| crystal | space group | case | method | energy of substitution [eV] |
|---|---|---|---|---|
| CuPS$_3$ | P4$_2$/mnm | Te$_{S}$ (2-fold site), 1 of 24 replaced | PET-MAD-S 1.6 (machine-learned potential) | 0.77 |
| beta-Li$_3$TaO$_4$ | C2/c | Re$_{Ta}$, 1 of 4 replaced | SevenNet-0 (machine-learned potential) | 5.50 |